DFT results

DFT (r2SCAN) run on SrNi (P63/mmc), on the lattice of BaNi finished: maximum local spin moment = 0.707 Bohr magnetons
DFT (LDA) run on Sc6O (P-31m) finished: density of electronic states g(E) within roughly 0.2 eV on either side of the Fermi level = 1.431 states/eV per atom
v2-sregTM run on γ-MoC (P-6m2), +3% biaxial strain in the (10-10) plane finished: density of electronic states g(E) within roughly 0.2 eV on either side of the Fermi level = 0.221 states/eV per atom, Fermi-surface average of vF = 5.179 10⁵ m/s
BLYP run on MgSi (Pnma) finished: density of electronic states g(E) within roughly 0.4 eV on either side of the Fermi level = 0.277 states/eV per atom